Calculated properties

When Hf on In's site next to interstitial O in InGaZnO4 [P2/m] (Ga and Zn ordered in rows, charge +2, spin 1/2, on the In site with 6 O at a mean 2.19 Å, about Cs symmetry) is calculated with r²SCAN on HSE06 geometries, the sum of Ga atomic spin populations is 0.00 electrons, the sum of Hf atomic spin populations is -0.01 electrons, the sum of In atomic spin populations is 0.01 electrons, the sum of O atomic spin populations is 0.99 electrons and the sum of Zn atomic spin populations is 0.00 electrons.
When a substitutional Sb impurity at the N site in GaN (gallium(III) nitride) (net charge +2, spin quantum number 1, approx. C1 local symmetry) is calculated with r²SCAN on HSE06 geometries (remark: the ground state is unsure), the sum of Ga atomic spin populations is 0.28 electrons, the sum of N atomic spin populations is 0.95 electrons and the sum of Sb atomic spin populations is 0.77 electrons.
We ran DD-PBE0 on HSE06 geometries on a substitutional Ni impurity at the Ga site in beta-gallium(III) oxide [#12] (charge -1, spin 1, on the Ga site with 6 O at a mean 2.00 Å, about Cs symmetry) and found that its sum of Ga atomic spin populations is 0.01 electrons, its sum of Ni atomic spin populations is 1.75 electrons and its sum of O atomic spin populations is 0.24 electrons.